Calculated properties

## reconstructed SrO-terminated tetragonal SrTiO3(001) after hydroxylation, with bridging OH on two Sr and lattice OH, carrying 0.8 adsorbed HF per nm², 1.21 nm² supercell
r2SCAN+rVV10 results
remark: a rebuilt layer, which a real surface needn't reach
mean net atomic charge (Bader) of added H with 1 O neighbors: 0.64 e
mean H-O bond length for added hydrogen bonded to 1 O: 1.008 angstrom

## AlN(10-10), with one OH on each top Al and one H on each top N, after replacing 6.5 OH per nm² by Br, 0.93 nm² cell
r2SCAN+rVV10 results
remark: the starting surface has a lower form
mean net atomic charge (Bader) of added Br with 1 Al neighbors: -0.79 e
mean Br-Al bond length for added bromine bonded to 1 Al: 2.292 angstrom